Compound	Symmetry	Case	experimental value	Theory	Computed energy gap [eV]
Fr3K2AgSb2	R-3m	-	-	r²SCAN	1.15
SrRu2GeAs	I4mm	(100) surface, 4.2 Å film	-	HSE	0.00
Rb2CdF2Cl2	I4/mmm	-	-	HISS	6.08
SrCuO2	P21/m	-	SrCuO2 (phase not stated): optical gap 1.8 eV (charge-transfer gap)	r²SCAN	0.00